Formula & Space group & Case & Theory & Room-temperature resistivity [micro-ohm cm] \\
\hline
hexagonal Mg$_3$AuAl$_3$Si$_2$ & P$\bar{6}$2m & - & PBEsol & 19 \\
tetragonal YTiHfIr$_2$ & I$\bar{4}$m2 & in the unit cell of YTiNbIr$_2$ & r2SCAN & 44 \\
cubic Cu$_3$Cd & Pm$\bar{3}$m & - & PBEsol & 3 \\
tetragonal Ba$_2$ZrTaO$_6$ & P4/mmm & - & PBEsol & 18 \\